Computed values

CdMgCa<sub>4</sub>P<sub>2</sub>As<sub>2</sub> in Cm, no. 8, under biaxial strain of +0.5% in the (001) plane / GGA-PBEsol / atomic volume 24.1 Å³ per atom
PtCoIrTi in F-43m, no. 216 / LDA / atomic volume 13.5 Å³ per atom